Computed values

With r2SCAN+rVV10, we obtain for Ta2CSb2 (space group P-3m1) (spin polarization neglected) a volume of 19.1 Å³/atom.

Calculations on Lu(OH)Cl2 (space group P2_1/m) with r2SCAN+D4 (remark: without LO-TO splitting) yield a highest zone-center phonon of 3712 cm-1.

With r²SCAN, we obtain for K2BaSiO4 (space group Pmn2_1) a magnetic moment of 0.00 μB/atom.

With r²SCAN, we obtain for Zr2AuAl3 (space group R-3m) a magnetic moment of 0.13 μB/atom.